MgMn5Se6 in P-62m / GGA-PBEsol / V/N 23 A^3/atom
Cr5Ir in P4/mmm, +3% biaxial (001) strain at constant perpendicular cell length / OFR2 (remark: doubtful) / density of states within about 0.2 eV of the Fermi energy 0.679 states/eV per atom / spin polarization near E_F 58.12 % / maximum local spin moment 1.852 μ_B
In3Ag2Co2Sb3 in P3m1, 4 GPa / r2SCAN+SOC / theoretical band gap E_g 0.0 eV
CuZn5Ga4 in R-3m / HSE / theoretical band gap E_g 0.0 eV
In4GaSb2As3 in Cm, +1% isotropic strain within the (100) plane / r²SCAN / cell length a 22.64 Å / b 4.431 Å / length of lattice vector c 6.269 Å / mass per unit volume 5.476 g cm⁻³ / mean nearest-neighbor separation 2.620 Å / minimum first-shell distance around Sb 2.665 Å
Ti4CrN5 in I4/mmm / MACE-MPA-0 (machine-learned potential) / bulk modulus B_0 241 GPa
Sr2Sc2O5 in P4/mmm / MS2 (remark: doubtful) / m_h* (harmonic average over directions) 1.162 m_0
LiHTe in Pmc2_1, +0.75% isotropic strain within the (100) plane / GGA-PBEsol (remark: doubtful) / m_e* 0.50 m_0
RbZnInCl6 in P312, lattice parameters set to CsZnInCl6 values / DD-r2SCANH / theoretical band gap E_g 7.1 eV
Cs4Rb2SbP in P-6m2, on the lattice of Cs4K2SbP / PBEsol+D3(BJ) / theoretical minimum direct band gap 0.514 eV
Cs2FeF5 in P4/mmm / r²SCAN / mass per unit volume 3.961 g cm⁻³ / mean nearest-neighbor separation 2.225 Å / cell length a 6.585 Å / length of lattice vector c 4.028 Å / average distance from the Fe site to its 6 nearest neighbors 1.948 Å
LaCo in P6_3/mmc / GGA-PBEsol / cell length a 4.663 Å / length of lattice vector c 4.564 Å / mass per unit volume 7.644 g cm⁻³ / mean nearest-neighbor separation 2.603 Å / minimum first-shell distance around Co 2.282 Å / maximum first-shell Co–neighbour separation r_max 2.282 Å
CrIr7 in Fm-3m, +3% isotropic strain within the (111) plane / PBEsol+DMFT / largest long-lived d-shell local moment in the paramagnetic state 1.716 μ_B / largest instantaneous d-shell magnetic moment 2.643 μ_B / quasi-particle mass in units of the bare band mass 1.828
Au7Ni2In2 in Immm / optB88-vdW (remark: doubtful: it includes the strain energy of another functional's geometry) / heat of formation 0.0 eV/atom
Al5WCo4 in P4/mmm / r²SCAN / bulk modulus B_0 200 GPa
ordered CdS0.25Se0.75 in P3m1 / DFT-LDA (remark: doubtful: it includes the strain energy of another functional's geometry) / heat of formation -0.6 eV/atom
IrSb3Se3S5 in Cm / HSE (remark: doubtful: it includes the strain energy of another functional's geometry) / heat of formation -0.2 eV/atom
Pt2PdSe6 in P-31m, shear strain of +1.5% between the [11-20] and [1-100] directions / BEEF-vdW / density of states within about 0.2 eV of the Fermi energy 0.275 states/eV per atom / E_strain 0.681 meV per atom / shear stress 0.662 GPa
NaMnPO5 in P-1 / PBEsol+U / net magnetic moment μ 0.0 μ_B/atom
Fe2CuPdTe8 in C2/m / MACE-MPA-0 (machine-learned potential) / bulk modulus B_0 35 GPa
BaFeSO6 in P312 / GGA-PBEsol / V/N 12 A^3/atom
CrOBrCl3 in P1 / r2SCAN0 (remark: doubtful: a missing or small moment may come from starting with too little spin, or none) / theoretical minimum direct band gap 1.254 eV
ScAg2O4 in I41/a, on the lattice of ScCu2O4 / GGA-PBEsol (remark: doubtful: a missing or small moment may come from starting with too little spin, or none) / density of states within about 0.4 eV of the Fermi energy 0.448 states/eV per atom
Ca2ScTaO6 in P4/mmm / GGA-PBEsol / min. optical phonon freq. at Γ (imag. as negative) -134.8 cm^-1 / mean high-frequency relative permittivity 4.892 / directionally averaged long-wavelength refractive index 2.212